First-principles data

According to r2SCAN+U, a neutral vacancy on the oxygen sublattice (V_{O}) in TiCuLaBaO6 (space group Pma2) has a change in total supercell magnetisation on introducing a vacancy of 0.18 μB. According to r2SCAN, ZnPt2Co (space group P4/mmm) has an E_form of -0.35 eV atom⁻¹.